First-principles data

r²SCAN predicts that CuAg2Zn [P4mm] has a ρλ figure of merit along the worst transport axis of 9.75 ×10⁻¹⁶ Ω m². r²SCAN predicts that Sr₂Ag₅Zn₄ [Fmmm, #69] has a ρλ figure of merit along the worst transport axis of 20.4 ×10⁻¹⁶ Ω m². r²SCAN gives La₄AuC [C2/c, #15] a ρλ figure of merit along the worst transport axis of 31.5 ×10⁻¹⁶ Ω m². r²SCAN gives PdIrSbO₆ [P3̄1c, #163] a ρλ figure of merit along the worst transport axis of 69.6 ×10⁻¹⁶ Ω m² and a transport spin polarization of 100 %. r²SCAN predicts that Y₂Ga₃Al₃ [R3̄m, #166] has a ρλ figure of merit along the worst transport axis of 27.6 ×10⁻¹⁶ Ω m². r²SCAN gives TiMnB₄ [P6/mmm, #191] a ρλ figure of merit along the worst transport axis of 45.6 ×10⁻¹⁶ Ω m². r2SCAN+U predicts that FeGa2TeO8 [Cmmm] has a ρλ figure of merit along the worst transport axis of 219 ×10⁻¹⁶ Ω m². r²SCAN gives Ag4Ga2Al3 [P3m1] a ρλ figure of merit along the worst transport axis of 13.1 ×10⁻¹⁶ Ω m².